Computed values

Crystal; Symmetry; System; Method; Remark; Result
VTaTe4; P2/m, monoclinic; -; PBE+D3(BJ); -; cell volume per atom 24.7 Å^3/atom
Al2NP; P3m1; C substituting for P, 1 in 9; MACE-MPA-0 (machine-learned potential); -; substitutional energy 0.81 eV
HfZrSiGeO8; I-4m2, tetragonal; -; DFT (r2SCAN); -; calculated energy band gap 5.35 eV
Pb4S2SeTe(11-20) surface; R3m, rhombohedral; 11.0 Å thin film; DFT (r2SCAN); -; electron affinity (EA) 3.80 eV
2H-tin disulfide; P-3m1, trigonal; neutral sulfur-on-tin antisite defect (SSn), (0001) biaxial strain ε = +1%, 27-atom cell, Sn-rich limit; rev-vdW-DF2; doubtful: it includes the strain energy of another functional's geometry; ΔE_f 3.59 eV
Mg2PCl; P-6m2; (11-20) surface, 6.7 Å film; PBE0@PBE; -; electron affinity (EA) 2.67 eV
zinc-blende ZnS; F-43m; neutral Zn vacancy, 32-atom cell; DFT-PBE; -; "average outward breathing displacement of the defect's nearest neighbours -0.045 Å; maximum host-atom displacement 0.056 Å"
SnGeO4; Pc; -; DFT (r2SCAN); -; average bond length from Ge to its 4 closest atoms 1.748 Å
InGaAlP3(11-20) surface; P3m1, trigonal; 4.0 Å thin film; WC; -; IP 5.75 eV
ordered Ta0.5Nb0.5C; R-3m, rhombohedral; niobium-site hafnium (HfNb), substitution level 1/7; DFT (LDA); -; "lattice constant a 3.137 Å; cell length c 15.37 Å; mean dopant-site bond length (CN = 6) 2.242 Å; relative change in volume per atom 0.625 %"
La2O2Se; P-3m1; (11-20) surface, 8.1 Å film; HSE06@PBE; -; IP 4.71 eV
GaAlSbAs; I212121; -; DFT (LDA); -; formation energy per atom -0.26 eV atom⁻¹